Calculated properties

We ran rev-vdW-DF2 on the band of the Si-O stretch of OH bonded to Si (mixed with the motion of the slab's own bonds; bend of OH bonded to Si; the 2nd highest in wavenumber of 3 such; 2 modes per cell) at the reacting site after the step O-H* + Si(nPr)(OMe)3 → O-Si(OMe)3* + C3H8 on α-cristobalite SiO2(101) surface with 4.9 single silanol groups per nm² (simulation cell of 1.6 nm²) (remark: such values missed their lab check in r2SCAN+rVV10; the product may have lower forms) and found that its harmonic wavenumber (intensity-weighted mean) is 936 cm-1.
When monoclinic (P21/c) Hf0.5Zr0.5O2 with Al on 6.25% of the cation sites and compensating vacancies on 1.56% of the O sites (clamped to the polar phase's (001) plane at +1% biaxial strain, in its own lowest orientation, one quasi-random Hf15Zr15Al2O63 cell) is calculated with HSE06 on r2SCAN+rVV10 geometries (remark: not checked against measurements), the energy relative to the polar Pca21 film is -60.1 meV per formula unit.
When the band of the Ga-O stretch of OH bonded to Ga and In (one mode per cell) at the reacting site after the step O-SiH2(NHtBu)* + H2O → O-SiH2(OH)* + tBuNH2 (earlier: SiH2(NHtBu)2 binds at O-H and loses NHtBu as tBuNH2) on amorphous InGaZnO4 slab bearing 6.9 OH per square nanometer of surface (simulation cell of 1.2 nm²) is calculated with r2SCAN+rVV10 (remark: not checked against measurements; one small patch, and a learned potential made the glass; the product may have lower forms), the infrared intensity (per cell, field normal to the surface) is 3.6 km/mol.
When one Kr atom in amorphous LaAlO3 is calculated with r2SCAN on r2SCAN+rVV10 geometries (remark: not checked against measurements; a learned potential made the glass; in some cells the energy may include a settling of the glass, or counted from a lower form of the glass), the solution energy at the lowest site (from the free gas, negative if bound, median over 5 cells) is 1.40 eV.
When O at a vacancy of Os near Os on Al's site in Os2Al3 in I4/mmm (replacing one 2a Al atom) is calculated with DFT-r2SCAN (remark: not checked against measurements; it's magnetic in only some functionals), the formation energy relative to that of interstitial O next to a vacancy of Al, vacancy on the 2a Al site is -2.64 eV.
When an O atom (bonded to 2 Ga and 1 Zn; 2.49 Å from the defect) at an O vacancy with one H 3.1 Å away (charge -1; as H on metal; the missing O was bonded to 2 Ga and 1 Zn; the metals nearest to the vacant site are In at 1.8 Å, Zn at 2.1 Å, Ga at 2.7 Å, In at 3.0 Å and Ga at 3.1 Å) in amorphous multicomponent oxide with In, Ga and Zn cations in a mole ratio of 1:1:2 is calculated with HSE06 on r2SCAN geometries (remark: such values missed their lab check; a learned potential made the glass; it may ionize in a larger cell; metals trap two of the electrons, and in HSE06 such forms are almost never as stable as charge +1), the quadrupole coupling C_Q of ¹⁷O is 6.20 MHz.
We ran DFT-HSE06 on P vacancy (V_P) near the heterojunction of pseudomorphic In0.5Ga0.5P with GaAs(001) (0.7 Å from interface 1 on the In0.5Ga0.5P side, at a site with 3 Ga and 1 In nearest neighbours) (remark: one site in one model) and found that its net spin moment (charge state -1) is 0.00 μB and its shortest distance across the vacancy, Ga-In (charge state -1) is 2.81 Å.
When the SiCl4* → SiCl3* + Cl* step on CsCl-type RuSi(110) with Ru/Si termination and a CO precoverage of 6.2 nm⁻² (A = 0.97 nm²) is calculated with rev-vdW-DF2 (remark: DFT didn't follow the whole path), the Si-Cl distance in the transition state (breaking bond) is 2.26 Å, the magnitude of the transition state's imaginary frequency (rigid slab) is 79 cm-1, the net Bader charge on the adsorbate in the transition state is -0.31 e and the zero-point correction to the forward barrier is -0.02 eV.
When the reaction Hf(MeCp)* → Hf(cyclo[C(CH2)CHCHCHCH])* + H* on Hf/N-terminated HfN(100) is calculated with harmonic transition-state theory on optB88-vdW//rev-vdW-DF2 (remark: the same calculation in rev-vdW-DF2 missed its lab check on barriers; the barrier may be too low, as DFT didn't follow the whole path), the log10 of the forward rate constant in s⁻¹ (200 °C) is 5.1, the log10 of the forward rate constant in s⁻¹ (300 °C) is 6.4, the log10 of the forward rate constant in s⁻¹ (400 °C) is 7.4 and the log10 of the backward rate constant in s⁻¹ (300 °C, per site at unit coverages) is 2.2.
When the recoil ejection of ZnF from the surface of initially bare wurtzite ZnO(10-10), then modified (O replaced by 2 F: 0.7 per nm²) (kick along the outward normal to the group ZnF as a whole with ligands that it shared with its neighbours, which has 2 Zn-O, 1 Zn-F and 1 F-Zn bonds to the surface and whose Zn lies 1.36 Å below the highest atom, 1.34 nm² cell at 0 K, one trajectory after a recoil of 8.314 eV) is calculated with r2SCAN molecular dynamics, the gain in potential energy (at 13.54 fs) is 1.11 eV, the gain in potential energy (at 24.92 fs) is 2.39 eV, the gain in potential energy (at 40.88 fs) is 4.08 eV, the gain in potential energy (at 62.09 fs) is 5.50 eV, the gain in potential energy (at 88.87 fs) is 5.93 eV and the gain in potential energy (at 124.86 fs) is 6.07 eV.
We ran rev-vdW-DF2 on the reaction Si3H8* → SiH3SiH2* + SiH3* on Si-terminated tetragonal WSi2(112) precovered with 6.4 Br per nm² (1.24 nm² cell) (remark: this method missed its lab check on clean surfaces' barriers; the surface itself rearranges; the layer has a lower arrangement that the search missed; the layer rearranges into a higher form than its reference, and a lower one may exist; DFT didn't follow the whole path) and found that its activation barrier from the adsorbed reactant is 1.66 eV.
We ran r2SCAN+rVV10 on a Ti atom (in C6H15O3Ti; bonded to 3 O, and to 2 O of the surface) of the adsorbed product of the step O-H* + Ti(OEt)4 → O-Ti(OEt)3* + EtOH on hydroxylated anatase TiO2 (001) facet with 4.7 singly coordinated OH groups per nm² (0.78 nm⁻² coverage) (remark: the real surface's full reconstruction is left out; the product may have lower forms) and found that its shortest bond length Ti-O is 1.78 Å, its longest bond length Ti-O is 1.98 Å, its shortest bond length Ti-O (to the surface) is 1.84 Å, its longest bond length Ti-O (to the surface) is 2.11 Å and its height above the adsorbate-free surface's top heavy atom is 0.9 Å.